Q: What does r²SCAN+D3(BJ)-ATM give for Li2H6SeSO10 (space group P1, triclinic) (ε_biax = +1.6% in the (010) plane) (remark: doubtful: this method may have relaxed the cell to another structure than the given one)?
A: The electron band mass is 0.83 m_0.

Task: estimate the r²SCAN+rVV10 result for NiPS3 (space group C2/m, monoclinic) (ε_biax = +1% in the (001) plane) (remark: doubtful).
Answer: electron band mass 1.79 m_0

Task: estimate the mBJ result for 18R-ZnS (under uniaxial strain of +1% in the [0001] direction).
Answer: electron band mass 0.27 m_0
Experiment gives unstrained ZnS (phase not stated) an electron mass of 0.28 m_e (at Γ).

Q: What does LDA give for ordered PbSe0.125Te0.875 (space group C2/m, monoclinic) (under uniaxial strain of -0.8% in the [010] direction)?
A: The electron band mass is 0.11 m_0.

Q: What does PW91 give for ordered Sc0.625In0.375N (space group Pmm2, orthorhombic) (under uniaxial strain of +0.8% in the [010] direction)?
A: The electron band mass is 0.34 m_0.

Task: estimate the LAK result for ordered Sn0.5Si0.5O2 (space group P2, monoclinic) (under uniaxial strain of -1.5% in the [010] direction).
Answer: electron band mass 0.46 m_0

Q: What does PBEsol give for ordered Cd0.5Zn0.5WO4 (space group P2, monoclinic) ((100) plane strained biaxially by +1.6%, remaining dimensions unchanged) (remark: doubtful)?
A: The electron band mass is 1.71 m_0.

Task: estimate the PBEsol result for ordered Zn2Ge0.5Si0.5O4 (space group I-4, tetragonal) (+1.5% strain along [001], no Poisson relaxation).
Answer: electron band mass 0.29 m_0

Q: What does AM05 give for NaLaO2 (space group R-3m, rhombohedral)?
A: The electron band mass is 0.45 m_0.

Q: What does r2SCAN give for HfSn2GeO8 (space group Cmm2, orthorhombic) (under uniaxial strain of +3% in the [100] direction)?
A: The electron band mass is 0.30 m_0.

Task: estimate the PBEsol+U result for orthorhombic perovskite BaTiO3.
Answer: electron band mass 0.83 m_0
Measurements on BaTiO3 (P4mm) find an electron mass of 6.5 m_e.

Task: estimate the PBE result for WMoS2Se2 (space group P3m1) (at 2 GPa).
Answer: electron band mass 0.50 m_0

Q: What does PBEsol give for rutile GeO2 (space group P42/mnm) (+2% uniaxial strain along [001], other dimensions held)?
A: The electron band mass is 0.21 m_0.

Q: What does r2SCAN give for Zn4Ta2O9 (space group P-3c1, trigonal) (ε_biax = -1% in the (0001) plane)?
A: The electron band mass is 0.57 m_0.

Task: estimate the PBEsol result for ScCu3In2O6 (space group C2/m, monoclinic) (under uniaxial strain of +1% in the [010] direction).
Answer: electron band mass 0.54 m_0

Task: estimate the PBEsol result for ordered Sc0.5In0.5N (space group Cm, monoclinic) (remark: doubtful).
Answer: electron band mass 0.33 m_0